Calculated properties

Formula & Symmetry & Theory & Result \\
\hline
Sc6SnSb2Se3 & C2/m & r2SCAN & states at the Fermi level per eV per atom of its element (Sc 3d) 0.60; states at the Fermi level per eV per atom of its element (Sn 5s) 0.003; states at the Fermi level per eV per atom of its element (Sn 5p) 0.15; states at the Fermi level per eV per atom of its element (Sb 5s) 0.003; states at the Fermi level per eV per atom of its element (Sb 5p) 0.090; states at the Fermi level per eV per atom of its element (Se 4p) 0.051 \\
Hf3Zn2Ga4 & C2/m & r2SCAN & shear modulus 80.4 GPa; Young's modulus 199 GPa; Poisson ratio 0.24; density 10.5 g/cm³; hydrostatic bulk modulus 127 GPa; universal anisotropy index 0.33 \\
EuPd2Bi2 & P4/nmm & r2SCAN+rVV10 & electrons per atom (filled shells, Eu 5d) 1.5; electrons per atom (filled shells, Eu 4f) 6.9; band centre from the Fermi level (filled shells, Eu 4f) -0.34 eV; electrons per atom (filled shells, Pd 4d) 9.4; band centre from the Fermi level (filled shells, Pd 4d) -3.10 eV; electrons per atom (filled shells, Bi 6s) 1.7 \\
SrScSn & P4/nmm & r2SCAN & log moment slope with log volume 0.18; hydrostatic bulk modulus 41.6 GPa \\